WNb$_{3}$S$_{8}$ (R3m) / r2SCAN+rVV10 / density: 5.17 g/cm³ / energy above competing phases: 18 meV/atom / cohesive energy: 5.57 eV/atom / states at Fermi level: 0.42 per eV per atom
(311)-oriented spinel Al$_{2}$HgS$_{4}$ surface / r2SCAN / surface energy: 0.51 J/m2
TaNbV (Fmm2) / r2SCAN / bulk modulus: 166 GPa
CaGa2Te4 (I422), (100) surface / r2SCAN+rVV10 / surface energy: 0.31 J/m2
ZnNiTe3O8 (C2) / HSE06 / largest atomic moment: 1.72 μB / magnetisation: 0.00 T / lead of parallel spins over the best other order: -4 meV per magnetic atom
NiBi$_{2}$O$_{6}$ (P4$_{2}$/mnm) / r2SCAN+U / bulk modulus: 154 GPa
η-Ta$_{2}$N$_{3}$ (Pnma), dilute S solute / r2SCAN / heat of solution of S on N's site: 0.93 eV / heat of solution of S on N's site at saturation: 1.91 eV / change of volume by one atom of S on N's site: 9.6 Å³
Ga$_{2}$SiS (I-42d), start: r²SCAN / G0W0 from r2SCAN / least direct gap by G0W0 from r2SCAN: 2.33 eV / excess of the least direct gap over the band gap by G0W0 from r2SCAN: 0.04 eV
β-BeLi$_{2}$SiO$_{4}$, $\mathrm{V_{O}}$ center / the study of a defect in HSE06 (with r2SCAN's lattice and size correction) / defect's donor level by HSE06, below the conduction-band bottom: 4.51 eV / defect's acceptor level by HSE06, above the valence-band top: 7.77 eV / defect's deepest level by HSE06, from the nearer band edge: 3.54 eV
ZrAu3 (Pmmn), (001) surface / r2SCAN / work function: 4.56 eV
K$_{3}$TeF$_{7}$ (Cm) / r2SCAN+rVV10 / formation energy: -2.71 eV/atom
Al$_{7}$InAg$_{16}$B$_{8}$O$_{32}$ (I-4), temperature: 300, carriers: holes, doping: 19 / r2SCAN's bands with HSE06's correction to the gap (without spin-orbit coupling) / calculated band gap of the bands used: 1.95 eV